DFT results

Crystal  Symmetry  System  Method  Result
TlCdVCl6  C2/c, #15  -  hybrid DFT (HSE06)  calculated least direct gap 2.67 eV; calculated band gap with spin-orbit coupling 2.66 eV
Ta6MnSn2  P-62m, #189  -  DFT (r2SCAN)  shear modulus 70.6 GPa; Young's modulus 187 GPa; Poisson ratio 0.33; density 14.1 g/cm³; hydrostatic bulk modulus 181 GPa; universal anisotropy index 0.27
Mn5Rh6In  Immm, #71  -  DFT (r2SCAN)  mean Bader charge (Mn) 0.83 e; mean Bader charge (Rh) -0.79 e; mean Bader charge (In) 0.62 e
Ta2Fe5GaB2  P4/mbm, #127  -  DFT (r2SCAN)  formation energy -0.26 eV/atom
Ba2(OH)2ICl  P3m1  -  DFT (r2SCAN)  nearest neighbours (O–H) 0.97 Å; nearest neighbours (Ba–O) 2.67 Å; nearest neighbours (H–Cl) 3.03 Å; nearest neighbours (H–I) 3.24 Å
Th3B2C3  P2/m  -  DFT (r2SCAN)  volume 16.2 Å³/atom
Sr2(SeO4)F2  C2/c, #15  -  DFT (r2SCAN)  distance to the next valence band 0.24 eV
LaMgH5  Cmcm, #63  -  DFT (r2SCAN)  hole mass (along a) 0.48 m_e; hole mass (along c) 0.53 m_e; hole mass (along b) 1.3 m_e
LaNi2Si  Cmcm  -  DFT (r2SCAN)  states at the Fermi level 0.67 per eV per atom
LaFe3Al9  C2/m, #12  -  DFT (r2SCAN)  states at the Fermi level 0.35 per eV per atom
NaMgRhH6  F-43m  -  DFT (r2SCAN)  energy above hull 0.0 meV/atom; cohesive energy 2.85 eV/atom; density 3.31 g/cm³
BaMg2Ag2Ga2  R-3m  -  DFT (r2SCAN)  unscreened plasma energy of free electrons 4.69 eV; least unscreened plasma energy over polarisations 2.92 eV; lowest plasmon 10.48 eV; plasmonic quality −ε1/ε2 at 633 nm 0.42; sunlight absorbed by an opaque piece 38 %; daylight through a 10 nm film 43 %
Dy2OS2  P21/c, #14  -  DFT (r2SCAN)  mean Bader basin volume (Dy) 14.8 Å³; mean Bader basin volume (O) 12.7 Å³; mean Bader basin volume (S) 26.8 Å³
C26H34N8NiO6S2  P-1, #2  -  r2SCAN+rVV10  quadrupole coupling size (S) 35.7 MHz; highest NQR line (S) 17.9 MHz
YMgSb  I4/mmm, #139  -  r2SCAN+rVV10  shear modulus 39.6 GPa; Young's modulus 99.3 GPa; Poisson ratio 0.25; density 5.25 g/cm³; hydrostatic bulk modulus 67.2 GPa; universal anisotropy index 0.77
TmNiB4  Pbam, #55  -  DFT (r2SCAN)  volume 9.3 Å³/atom
delafossite YCuO2  R-3m, #166  -  DFT (r2SCAN)  hole mass (in the ab plane) 2.3 m_e; hole mass (along c) 11 m_e
ordered Hf0.5Ti0.5Zn  P4/mmm, #123  -  DFT (r2SCAN)  interband ε2 (0.5 eV) 29; interband ε2 (0.75 eV) 22; interband ε2 (1 eV) 25; interband ε2 (1.25 eV) 28; interband ε2 (1.5 eV) 24; interband ε2 (2 eV) 17
TiW5  Cmmm, #65  -  DFT (r2SCAN)  interband ε2 (3 eV) 20; interband ε2 (5 eV) 21
FePO4·H2O  C2/c, #15  -  hybrid DFT (HSE06)  calculated band gap 3.43 eV
HfZr2Ni4Bi2Sb2  I-42m, #121  -  DFT (r2SCAN)  r2SCAN gap without the coupling 0.69 eV
CsLiTlI3  Cmcm  -  r2SCAN+rVV10  field gradient Vzz (Cs) 0.21 ×10²¹ V/m²; field gradient's asymmetry (Cs) 0.44; quadrupole coupling size (Cs) 0.017 MHz; highest NQR line (Cs) 0.004 MHz; field gradient Vzz (Li) -0.062 ×10²¹ V/m²; field gradient's asymmetry (Li) 0.21
Cs2AgRuCl6  Fm-3m, #225  99Ru Mössbauer spectrum  r2SCAN+rVV10  isomer shift against Ru metal (Ru) -0.71 mm/s; quadrupole coupling (Ru) 1.36 mm/s; field gradient Vzz (Ru) 17.6 ×10²¹ V/m²; field gradient's asymmetry (Ru) 0.00
YTiIr  P4/nmm, #129  -  DFT (r2SCAN)  wavelength (dip in reflectance) 540 nm; reflectance (dip in reflectance) 31 %